Q: What does r2SCAN+rVV10 give for Zn3In2Te6 (R3, rhombohedral)?
A: The formation energy per atom is -0.47 eV atom⁻¹.

Task: estimate the r2SCAN result for the AgGeSiP3 (0 2 1) surface (Cc, monoclinic).
Answer: surface energy σ 0.73 J m-2

Task: estimate the r2SCAN+rVV10 result for BiICl2 (C2/m, monoclinic).
Answer: B0 13 GPa

Task: estimate the OFR2 result for FeCoGa2 (P4/mmm, tetragonal).
Answer: largest site-resolved magnetic moment 0.53 Bohr magnetons, magnetisation μ0M 0.06 T and magnitude of the spin polarization at the Fermi level 56 %

Q: What does r2SCAN give for Pd2AgH2 (I4/mmm, tetragonal)?
A: The mass density is 9.95 g/cm³, the signed distance to the hull of all other phases (positive above) is 26 meV atom⁻¹, the E_coh is 3.22 eV atom⁻¹ and the density of states at the Fermi level is 0.16 per eV per atom.

Task: estimate the r2SCAN result for the Fe7Co2 (11-20) surface (P-3m1, trigonal).
Answer: r²SCAN ΔE_ads(F) -1.368 eV

Task: estimate the r2SCAN result for the Ba2BiF2 (1 0 0) surface (I4/mmm, tetragonal).
Answer: electron work function 2.21 eV

Q: What does r2SCAN+rVV10 give for the Sc2SiTe (0 0 1) surface (I41/amd, tetragonal)?
A: The surface energy σ is 0.85 J m-2.

Task: estimate the G₀W₀@r2SCAN result for Bi2TeO6 (Cmce, orthorhombic).
Answer: calculated Eg^G₀W₀ 3.25 eV

Q: What does r2SCAN give for the dolomite-type CaSn(BO3)2 (01-12) surface?
A: The surface energy σ is 0.94 J m-2.

Task: estimate the r2SCAN+rVV10 result for SnIrSe (P21/c, monoclinic).
Answer: formation energy per atom -0.47 eV atom⁻¹

Q: What does r2SCAN+rVV10 give for Sr2TaN3 (C2/c)?
A: The mass density is 6.29 g/cm³, the signed distance to the hull of all other phases (positive above) is -141 meV atom⁻¹ and the E_coh is 5.84 eV atom⁻¹.